Simulation summary

[r2SCAN meta-GGA] amorphous InGaZnO₄ with a low mass density of 4.75 g cm⁻³, O atom (bonded to 2 In and 1 Ga at 1.85 to 2.14 Å), pristine structure from quench run 5 (remark: such values missed their lab check; a learned potential made the glass): ¹⁷O NMR quadrupolar coupling parameter C_Q = 3.28 MHz, quadrupole asymmetry parameter η = 0.54